Relaxed structures from a DFT study of interstitial H near the interface of Al2O3 on Ge(001)

They can include metastable forms and reference structures, such as a clean host or a free molecule. Learned potentials proposed many of the starting structures, and made any amorphous part.

A periodic cell (Al52Ge96H5O90, charge -1), relaxed in r2SCAN:
243
Lattice="11.3521 0 0 0 11.3521 0 0.9681 0.4424 29.8057" pbc="T T T"
O 8.475 8.716 0.052
Ge 4.996 10.539 0.446
Ge 2.02 1.918 0.513
Ge 4.359 4.185 0.488
Ge 7.446 1.379 0.701
Ge 10.554 4.832 0.743
Ge 1.037 6.488 0.832
Ge 7.419 7.406 0.836
Ge 9.832 9.665 0.887
Ge 3.319 0.289 1.892
Ge 5.951 2.906 1.91
Ge 0.26 2.982 1.921
Ge 3.049 5.691 1.962
Ge 5.801 8.763 1.996
Ge 8.815 5.819 2.108
Ge 0.209 8.431 2.067
Ge 8.736 11.37 2.202
Ge 1.724 10.076 3.219
Ge 4.435 7.207 3.342
Ge 10.252 1.501 3.394
Ge 7.308 4.367 3.375
Ge 4.608 1.565 3.499
Ge 1.731 4.252 3.469
Ge 10.16 7.193 3.63
Ge 7.306 9.955 3.564
Ge 0.344 0.094 4.769
Ge 8.786 2.941 4.777
Ge 5.913 5.819 4.779
Ge 3.065 8.648 4.763
Ge 5.954 0.099 4.916
Ge 3.136 2.904 4.916
Ge 0.296 5.706 4.873
Ge 8.747 8.603 4.991
Ge 1.684 7.202 6.246
Ge 4.496 10.009 6.25
Ge 1.706 1.462 6.286
Ge 7.402 1.531 6.278
Ge 10.199 4.311 6.258
Ge 4.539 4.392 6.261
Ge 7.317 7.149 6.316
Ge 10.237 10.068 6.259
Ge 8.828 0.121 7.7
Ge 0.28 2.914 7.658
Ge 5.964 2.963 7.671
Ge 8.8 5.741 7.666
Ge 3.122 5.799 7.681
Ge 0.266 8.61 7.674
Ge 5.926 8.624 7.678
Ge 3.13 11.419 7.687
Ge 4.549 1.507 9.088
Ge 10.237 1.533 9.129
Ge 1.698 4.337 9.086
Ge 7.402 4.344 9.104
Ge 4.53 7.215 9.111
Ge 10.199 7.167 9.099
Ge 1.704 10.012 9.088
Ge 7.372 10.032 9.098
Ge 3.119 2.91 10.504
Ge 8.79 2.926 10.537
Ge 6 5.809 10.475
Ge 11.66 5.774 10.509
Ge 3.097 8.609 10.52
Ge 8.792 8.602 10.509
Ge 6.005 11.497 10.524
Ge 11.688 11.462 10.495
Ge 4.588 4.358 11.83
Ge 10.229 4.337 11.927
Ge 4.515 10.069 11.883
Ge 10.248 10.05 11.857
Ge 1.723 1.49 11.999
Ge 7.418 1.524 12.024
Ge 1.691 7.207 11.969
Ge 7.367 7.197 11.976
Ge 3.208 5.758 13.234
Ge 5.978 3.044 13.338
Ge 5.902 8.683 13.316
Ge 11.665 8.743 13.328
Ge 11.568 2.859 13.389
Ge 8.83 5.753 13.36
Ge 3.179 11.425 13.437
Ge 8.953 11.44 13.352
Ge 1.784 4.308 14.585
Ge 4.534 7.166 14.735
Ge 10.22 7.306 14.681
Ge 7.37 10.107 14.661
Ge 4.7 1.512 14.78
Ge 7.508 4.26 14.862
Ge 1.664 10.092 14.926
Ge 10.343 1.375 15.015
Ge 11.802 5.892 15.829
Ge 6.581 0.618 16.015
Ge 3.071 2.818 16.047
Ge 6.355 6.077 15.982
Ge 2.853 8.337 16.135
Ge 8.626 8.597 16.056
Ge 8.416 2.337 16.163
Ge 0.748 0.397 16.62
O 7.524 7.262 16.741
O 1.545 7.059 16.84
H 11.107 5.195 17.016
O 1.855 1.937 17.172
H 6.171 0.275 17.439
O 9.155 9.489 17.447
O 3.426 3.77 17.536
O 3.618 9.116 17.48
O 6.178 3.289 17.557
O 5.71 5.963 17.694
O 8.774 2.501 17.93
Al 5.003 4.364 18.193
O 6.512 9.193 18.247
O 11.702 11.033 18.153
Al 6.621 7.372 18.538
Al 1.869 3.213 18.558
Al 1.018 6.789 18.587
Al 4.806 9.198 18.706
Al 7.016 2.511 18.906
O 1.735 5.157 18.884
O 11.464 3.127 18.966
Al 8.335 9.374 19.009
O 1.263 8.347 19.23
O 10.775 6.233 19.342
O 5.817 1.341 19.396
O 8.151 7.58 19.424
Al 11.694 9.801 19.422
Al 9.921 2.3 19.454
O 5.083 7.705 19.607
O 4.478 4.73 19.816
O 10.053 9.193 19.942
O 4.477 10.405 19.958
O 8.264 1.836 20.103
O 6.956 3.863 20.119
Al 11.233 4.612 20.058
O 7.72 10.635 20.138
O 2.55 3.037 20.218
Al 9.802 7.431 20.337
Al 6.034 11.301 20.307
Al 2.78 4.924 20.36
O 10.368 0.734 20.557
O 9.783 3.773 20.642
O 1.385 10.689 20.734
O 3.009 6.55 21.134
Al 3.114 10.478 21.107
Al 8.663 0.45 21.18
Al 5.667 4.43 21.169
Al 8.219 3.267 21.341
O 1.1 4.944 21.326
Al 4.56 7.513 21.295
Al 11.685 0.459 21.673
O 5.648 6.123 21.721
O 11.185 7.34 21.743
Al 2.751 2.425 21.881
O 8.778 7.08 21.861
O 3.443 0.664 22.038
Al 1.425 6.588 21.953
O 3.508 8.986 22.027
H 8.811 9.519 22.017
O 4.585 3.335 22.095
O 6.212 11.402 22.122
O 6.259 8.481 22.152
O 1.001 1.922 22.334
Al 7.082 6.917 22.331
O 8.59 1.741 22.433
O 7.374 4.357 22.468
O 8.62 10.266 22.613
Al 4.841 0.569 23.142
Al 10.057 7.084 23.084
Al 6.592 9.843 23.188
O 11.289 10.927 23.18
O 2.587 3.277 23.516
O 1.709 6.714 23.625
Al 4.306 3.476 23.847
Al 3.743 9.014 23.802
O 7.386 6.478 24.019
O 4.985 10.339 23.955
Al 8.777 1.877 24.143
Al 0.906 2.699 24.055
Al 9.856 10.268 24.097
Al 7.124 4.611 24.177
O 10.014 8.457 24.186
O 4.791 1.828 24.349
O 10.37 5.772 24.253
O 10.248 2.867 24.38
O 4.408 7.572 24.395
O 7.322 2.764 24.618
O 5.304 4.783 24.571
Al 1.042 10.948 24.607
Al 12.116 5.908 24.748
O 2.512 9.977 24.684
O 7.105 9.162 24.848
O 8.931 11.599 24.896
O 1.313 1.256 25.085
O 0.837 4.216 25.189
Al 9.916 4.356 25.385
Al 7.606 7.505 25.415
Al 4.88 6.338 25.471
O 11.137 10.107 25.572
O 8.148 4.702 25.726
Al 10.693 8.23 25.968
Al 5.127 1.474 26.094
O 11.991 6.965 26.162
O 6.533 11.734 26.187
Al 6.381 9.985 26.322
Al 7.267 3.234 26.374
O 9.021 7.656 26.424
Al 3.215 10.12 26.403
O 3.69 0.552 26.477
O 6.307 6.906 26.496
O 2.738 3.079 26.667
O 3.743 5.861 26.735
Al 8.351 11.702 26.703
Al 2.109 1.428 26.837
O 5.606 2.986 26.848
O 8.443 2.142 26.997
Al 0.887 3.808 26.975
O 10.425 4.013 27.042
O 2.732 8.475 26.979
O 4.847 9.578 26.983
O 1.649 10.938 27.23
Al 2.117 6.804 27.297
O 7.902 9.969 27.316
O 11.91 2.147 27.53
Al 11.226 10.576 27.468
O 9.953 11.744 27.515
Al 3.449 4.324 27.628
O 10.697 8.906 27.654
Al 10.103 2.261 27.791
O 1.746 5.065 27.866
Al 8.958 8.673 27.986
Al 6.357 6.804 28.307
Al 3.836 8.576 28.471
O 2.592 1.322 28.947
O 6.179 5.159 28.864
O 7.963 7.435 28.89
H 5.519 10.488 28.902
O 2.513 7.293 28.991
Al 2.081 11.01 29.019
O 5.213 7.771 29.096
H 10.943 5.009 29.173
O 11.71 10.795 29.313
O 3.912 3.731 29.355
O 9.606 2.544 29.466
O 3.245 9.893 29.461
O 7.297 0.701 29.662

A periodic cell (Al52Ge96H5O90, charge -1), relaxed in r2SCAN:
243
Lattice="11.3521 0 0 0 11.3521 0 0.9681 0.4424 29.8057" pbc="T T T"
O 8.572 8.789 0.086
Ge 2.146 2.002 0.488
Ge 4.457 4.255 0.466
Ge 5.096 10.611 0.452
Ge 7.537 1.44 0.719
Ge 10.634 4.895 0.749
Ge 1.112 6.558 0.823
Ge 7.513 7.486 0.87
Ge 9.935 9.748 0.9
Ge 3.383 0.336 1.868
Ge 0.337 3.018 1.877
Ge 6.01 2.951 1.922
Ge 3.122 5.748 1.95
Ge 5.872 8.826 2.005
Ge 8.883 5.864 2.109
Ge 0.284 8.49 2.091
Ge 8.814 0.08 2.229
Ge 1.805 10.143 3.234
Ge 4.505 7.266 3.34
Ge 10.338 1.576 3.398
Ge 1.786 4.302 3.444
Ge 7.372 4.424 3.376
Ge 4.663 1.603 3.498
Ge 10.221 7.244 3.632
Ge 7.371 10.015 3.573
Ge 0.393 0.135 4.781
Ge 8.821 2.97 4.774
Ge 5.956 5.853 4.785
Ge 3.099 8.671 4.76
Ge 6 0.141 4.924
Ge 3.181 2.949 4.901
Ge 0.344 5.744 4.868
Ge 8.801 8.65 4.995
Ge 1.728 7.241 6.245
Ge 4.535 10.043 6.246
Ge 1.759 1.522 6.297
Ge 7.446 1.575 6.283
Ge 4.577 4.429 6.257
Ge 10.235 4.355 6.253
Ge 7.364 7.197 6.317
Ge 10.285 10.116 6.265
Ge 8.846 0.14 7.691
Ge 0.292 2.943 7.681
Ge 5.976 2.98 7.659
Ge 3.131 5.809 7.662
Ge 8.817 5.764 7.683
Ge 0.284 8.624 7.656
Ge 5.944 8.644 7.693
Ge 3.155 11.442 7.703
Ge 4.581 1.54 9.101
Ge 10.244 1.544 9.13
Ge 1.718 4.385 9.1
Ge 7.395 4.361 9.101
Ge 4.533 7.217 9.097
Ge 10.224 7.204 9.103
Ge 1.7 10.032 9.078
Ge 7.4 10.061 9.102
Ge 3.09 2.897 10.5
Ge 8.78 2.931 10.529
Ge 5.977 5.804 10.475
Ge 11.632 5.778 10.534
Ge 3.087 8.613 10.495
Ge 8.769 8.589 10.512
Ge 5.998 11.486 10.535
Ge 11.669 11.458 10.502
Ge 4.559 4.351 11.829
Ge 10.194 4.339 11.938
Ge 10.218 10.049 11.863
Ge 4.494 10.062 11.866
Ge 1.694 1.491 12.002
Ge 7.416 1.528 12.026
Ge 1.683 7.235 11.969
Ge 7.339 7.191 11.975
Ge 3.149 5.729 13.248
Ge 5.925 3.008 13.347
Ge 5.829 8.637 13.284
Ge 11.499 2.822 13.377
Ge 8.752 5.706 13.353
Ge 11.595 8.709 13.358
Ge 3.122 11.387 13.396
Ge 8.884 11.391 13.387
Ge 1.694 4.278 14.579
Ge 4.625 1.459 14.75
Ge 4.472 7.162 14.737
Ge 10.139 7.25 14.673
Ge 7.27 10.05 14.657
Ge 7.458 4.213 14.885
Ge 1.671 10.053 14.922
Ge 10.226 1.415 15.036
Ge 11.667 5.802 15.834
Ge 6.453 0.53 16.026
Ge 2.92 2.695 15.992
Ge 6.237 5.998 15.978
Ge 8.512 8.51 16.031
Ge 8.262 2.275 16.234
Ge 2.749 8.245 16.172
Ge 0.562 0.264 16.567
O 7.452 7.145 16.743
O 1.399 6.962 16.857
H 10.948 5.084 16.992
O 1.678 1.782 17.085
O 9.078 9.423 17.392
H 5.974 11.526 17.423
O 3.297 3.588 17.524
O 3.492 9.047 17.517
O 6.142 3.334 17.584
O 5.545 5.943 17.675
O 8.643 2.406 18.002
Al 4.85 4.311 18.127
O 11.641 10.933 18.134
O 6.422 9.127 18.154
Al 1.727 3.042 18.536
Al 6.549 7.339 18.494
Al 0.908 6.702 18.594
Al 4.743 9.174 18.672
O 1.566 5.016 18.844
Al 6.932 2.512 18.951
O 11.342 2.971 18.988
Al 8.328 9.339 18.988
O 1.226 8.248 19.242
O 5.686 1.348 19.29
O 10.674 6.168 19.351
Al 11.668 9.709 19.416
Al 9.78 2.173 19.544
O 8.04 7.57 19.46
O 5.034 7.696 19.614
O 4.315 4.702 19.746
O 10.02 9.112 19.861
O 4.443 10.393 19.92
Al 11.115 4.517 20.016
O 7.63 10.555 20.098
O 8.097 1.773 20.205
O 2.459 2.929 20.198
O 6.843 3.849 20.211
Al 5.994 11.332 20.211
Al 2.602 4.797 20.31
Al 9.746 7.388 20.355
O 10.226 0.67 20.629
O 9.663 3.717 20.616
O 1.351 10.644 20.717
O 2.847 6.447 21.025
Al 5.462 4.439 21.08
Al 3.095 10.44 21.085
Al 4.338 7.371 21.187
O 0.969 4.853 21.304
H 7.007 8.693 21.287
Al 8.479 0.372 21.361
Al 8.133 3.274 21.41
Al 11.611 0.404 21.664
O 5.54 6.125 21.706
O 11.16 7.364 21.749
O 8.8 6.887 21.843
Al 2.685 2.346 21.885
Al 1.318 6.495 21.934
O 3.443 0.617 22.027
O 3.56 8.912 21.976
O 6.266 11.512 21.992
O 4.522 3.332 22.073
O 6.608 8.446 22.139
O 0.956 1.862 22.332
Al 7.148 6.544 22.344
O 8.537 1.834 22.501
O 7.455 4.555 22.525
O 8.529 10.424 22.727
Al 4.91 0.579 23.063
Al 10.033 7.11 23.094
Al 6.846 9.903 23.223
O 11.298 10.881 23.181
O 2.561 3.227 23.5
O 1.753 6.621 23.569
Al 4.28 3.471 23.84
Al 3.851 9.04 23.759
O 5.128 10.328 23.816
Al 9.794 10.293 24.029
Al 0.876 2.683 24.063
O 7.357 6.491 24.092
Al 8.812 1.9 24.198
O 9.988 8.477 24.198
O 4.854 1.832 24.292
Al 7.145 4.611 24.267
O 10.387 5.806 24.276
O 4.496 7.591 24.345
O 10.28 2.895 24.405
O 5.305 4.778 24.558
O 2.607 10.011 24.631
Al 1.07 10.925 24.584
O 7.361 2.804 24.68
Al 12.141 5.923 24.748
O 7.167 9.188 24.905
O 9.036 11.659 24.986
O 1.327 1.241 25.075
O 0.858 4.232 25.188
Al 9.963 4.388 25.419
Al 7.67 7.541 25.449
Al 4.952 6.373 25.453
O 11.215 10.089 25.591
O 8.194 4.728 25.792
Al 10.742 8.278 25.974
Al 5.199 1.503 26.053
O 12.052 7.006 26.139
O 6.605 0.419 26.194
O 3.755 0.586 26.419
Al 6.464 10.025 26.368
Al 3.279 10.153 26.377
Al 7.323 3.264 26.456
O 6.359 6.943 26.516
O 9.079 7.69 26.467
O 2.804 3.112 26.61
O 3.805 5.901 26.705
Al 2.173 1.455 26.791
O 5.64 3.015 26.849
Al 8.438 11.738 26.753
O 2.808 8.504 26.944
Al 0.952 3.839 26.969
O 4.91 9.622 26.978
O 8.503 2.174 27.068
O 10.489 4.04 27.068
O 1.739 10.974 27.23
Al 2.183 6.839 27.277
O 7.975 10.019 27.364
O 11.995 2.179 27.526
Al 11.315 10.599 27.469
O 10.044 0.425 27.557
Al 3.531 4.351 27.578
O 10.774 8.933 27.683
Al 10.191 2.291 27.824
O 1.824 5.095 27.842
Al 9.04 8.722 28.018
Al 6.444 6.853 28.321
Al 3.901 8.616 28.452
O 2.707 1.388 28.932
O 6.34 5.201 28.87
O 8.033 7.513 28.932
H 5.617 10.531 28.918
O 2.557 7.352 28.97
Al 2.185 11.079 29.015
O 5.26 7.786 29.091
H 11.03 5.112 29.168
O 4.028 3.822 29.302
O 11.815 10.849 29.319
O 3.33 9.937 29.447
O 9.719 2.595 29.503
O 7.403 0.763 29.658

A periodic cell (Al52Ge96H5O90, charge +1), relaxed in HSE06:
243
Lattice="11.3521 0 0 0 11.3521 0 0.9681 0.4424 29.8057" pbc="T T T"
O 8.555 8.758 0.085
Ge 2.075 1.967 0.518
Ge 4.404 4.24 0.49
Ge 5.029 10.577 0.467
Ge 7.492 1.429 0.704
Ge 10.606 4.885 0.746
Ge 1.083 6.552 0.818
Ge 7.484 7.471 0.839
Ge 9.902 9.73 0.872
Ge 3.355 0.328 1.909
Ge 5.985 2.945 1.925
Ge 0.315 3.04 1.924
Ge 3.088 5.749 1.96
Ge 5.854 8.809 2.006
Ge 8.858 5.866 2.108
Ge 0.255 8.485 2.077
Ge 8.788 0.071 2.203
Ge 1.766 10.13 3.23
Ge 4.48 7.26 3.341
Ge 10.301 1.562 3.394
Ge 7.347 4.419 3.376
Ge 4.645 1.607 3.51
Ge 1.77 4.315 3.469
Ge 10.199 7.243 3.626
Ge 7.353 10.011 3.562
Ge 0.372 0.139 4.787
Ge 8.811 2.979 4.784
Ge 5.94 5.858 4.789
Ge 3.093 8.687 4.769
Ge 5.99 0.139 4.919
Ge 3.167 2.953 4.913
Ge 0.323 5.752 4.872
Ge 8.781 8.649 4.988
Ge 1.706 7.245 6.243
Ge 4.527 10.054 6.248
Ge 1.742 1.522 6.294
Ge 7.427 1.571 6.281
Ge 4.563 4.432 6.263
Ge 10.225 4.361 6.257
Ge 7.35 7.2 6.314
Ge 10.262 10.11 6.261
Ge 8.843 0.152 7.699
Ge 0.287 2.951 7.678
Ge 5.977 2.993 7.67
Ge 3.132 5.833 7.674
Ge 8.808 5.772 7.678
Ge 0.279 8.642 7.671
Ge 5.938 8.653 7.687
Ge 3.147 11.452 7.698
Ge 4.57 1.543 9.098
Ge 10.242 1.56 9.128
Ge 1.709 4.389 9.095
Ge 7.401 4.373 9.104
Ge 4.536 7.239 9.104
Ge 10.211 7.207 9.102
Ge 1.705 10.045 9.08
Ge 7.389 10.065 9.097
Ge 3.107 2.927 10.511
Ge 8.788 2.947 10.53
Ge 5.989 5.825 10.471
Ge 11.642 5.799 10.538
Ge 3.092 8.633 10.499
Ge 8.778 8.613 10.522
Ge 6.007 11.507 10.539
Ge 11.677 11.478 10.493
Ge 4.576 4.381 11.827
Ge 10.206 4.35 11.934
Ge 4.504 10.074 11.865
Ge 10.233 10.075 11.855
Ge 1.7 1.502 11.992
Ge 7.427 1.549 12.024
Ge 7.347 7.2 11.977
Ge 1.692 7.255 11.968
Ge 3.171 5.76 13.241
Ge 5.946 3.04 13.336
Ge 5.861 8.672 13.302
Ge 11.61 8.74 13.345
Ge 11.538 2.861 13.385
Ge 8.789 5.739 13.366
Ge 3.158 11.427 13.401
Ge 8.909 11.423 13.375
Ge 1.738 4.309 14.585
Ge 4.658 1.498 14.748
Ge 4.497 7.175 14.732
Ge 10.169 7.294 14.684
Ge 7.312 10.087 14.657
Ge 7.465 4.248 14.871
Ge 1.68 10.085 14.896
Ge 10.254 1.435 15.01
Ge 11.751 5.881 15.833
Ge 6.503 0.579 16.014
Ge 2.981 2.747 16.016
Ge 6.272 6.032 15.999
Ge 8.538 8.55 16.047
Ge 8.302 2.325 16.213
Ge 2.803 8.307 16.159
Ge 0.611 0.323 16.548
O 7.474 7.193 16.722
O 1.513 7.022 16.827
O 1.711 1.833 17.048
H 11.037 5.188 17.01
H 6.05 0.293 17.438
O 9.099 9.468 17.392
O 3.353 3.608 17.541
O 3.555 9.128 17.469
O 6.172 3.344 17.55
O 5.605 5.956 17.684
O 8.68 2.437 17.965
O 6.449 9.159 18.149
O 11.665 10.964 18.086
Al 4.914 4.323 18.172
Al 1.756 3.089 18.542
Al 6.57 7.38 18.508
Al 0.968 6.731 18.59
Al 4.773 9.218 18.664
O 1.624 5.048 18.811
Al 6.965 2.506 18.913
O 11.367 3.01 18.97
Al 8.37 9.36 18.996
O 5.755 1.294 19.193
O 1.256 8.298 19.177
O 10.724 6.197 19.33
O 8.073 7.594 19.444
Al 11.693 9.747 19.387
Al 9.812 2.198 19.537
O 5.038 7.727 19.584
O 4.358 4.727 19.774
O 10.058 9.126 19.844
O 4.464 10.415 19.92
Al 11.125 4.543 20.005
O 7.661 10.558 20.111
O 8.131 1.779 20.165
O 2.483 2.954 20.19
O 6.834 3.827 20.171
Al 6.027 11.337 20.208
Al 2.637 4.819 20.302
Al 9.78 7.403 20.349
O 10.258 0.692 20.611
O 9.667 3.743 20.588
O 1.373 10.664 20.692
O 2.834 6.484 20.991
Al 5.52 4.461 21.129
Al 3.114 10.461 21.081
Al 4.329 7.395 21.152
Al 8.511 0.387 21.345
O 0.992 4.861 21.273
H 7.056 8.749 21.294
Al 8.132 3.28 21.371
Al 11.635 0.414 21.655
O 5.54 6.18 21.69
O 11.162 7.357 21.738
O 8.807 6.881 21.823
Al 2.696 2.368 21.883
Al 1.321 6.493 21.927
O 3.453 0.636 22.014
O 3.577 8.927 21.966
O 6.272 11.543 21.98
O 4.524 3.355 22.077
O 6.648 8.481 22.132
O 0.971 1.873 22.323
Al 7.141 6.604 22.327
O 8.556 1.857 22.465
O 7.359 4.549 22.464
O 8.541 10.447 22.718
Al 4.915 0.593 23.051
Al 10.032 7.104 23.085
Al 6.862 9.927 23.224
O 11.317 10.882 23.164
O 2.562 3.234 23.502
O 1.747 6.599 23.56
Al 4.279 3.472 23.839
Al 3.866 9.049 23.753
O 5.139 10.34 23.798
Al 9.811 10.296 24.009
Al 0.878 2.685 24.055
O 7.364 6.486 24.066
Al 8.816 1.905 24.167
Al 7.126 4.616 24.23
O 9.991 8.478 24.18
O 4.838 1.83 24.292
O 10.385 5.804 24.268
O 10.283 2.897 24.386
O 4.481 7.601 24.372
O 7.355 2.805 24.623
O 5.292 4.784 24.558
O 2.616 10.013 24.629
Al 1.078 10.921 24.573
Al 12.134 5.918 24.742
O 7.152 9.181 24.897
O 9.038 11.663 24.955
O 1.323 1.239 25.062
O 0.85 4.228 25.19
Al 9.953 4.38 25.403
Al 7.642 7.529 25.436
Al 4.921 6.364 25.462
O 11.209 10.087 25.569
O 8.181 4.714 25.753
Al 10.722 8.269 25.949
Al 5.183 1.492 26.048
O 12.046 7.009 26.128
O 6.592 0.407 26.165
O 3.733 0.588 26.435
Al 7.314 3.243 26.397
O 9.056 7.679 26.443
Al 6.444 10.019 26.353
Al 3.269 10.151 26.374
O 6.338 6.93 26.514
O 2.777 3.107 26.651
O 3.782 5.89 26.729
Al 8.426 11.728 26.706
Al 2.14 1.45 26.766
O 5.648 2.993 26.833
O 8.492 2.16 27.017
Al 0.926 3.833 26.968
O 2.794 8.509 26.963
O 4.895 9.632 26.988
O 10.467 4.033 27.059
O 1.713 10.97 27.218
Al 2.163 6.842 27.276
O 7.952 10.016 27.35
Al 11.284 10.593 27.436
O 10.016 0.415 27.54
O 11.965 2.169 27.513
Al 3.476 4.355 27.613
O 10.737 8.931 27.655
Al 10.16 2.279 27.796
O 1.787 5.096 27.857
Al 9.007 8.708 27.979
Al 6.398 6.851 28.317
Al 3.879 8.622 28.459
O 6.257 5.213 28.903
O 8.003 7.502 28.919
H 5.551 10.519 28.926
O 2.638 1.365 28.985
O 2.538 7.342 28.978
Al 2.144 11.053 28.994
O 5.241 7.803 29.104
H 10.998 5.055 29.176
O 11.78 10.818 29.302
O 3.966 3.781 29.373
O 9.654 2.574 29.474
O 3.292 9.93 29.467
O 7.315 0.756 29.721
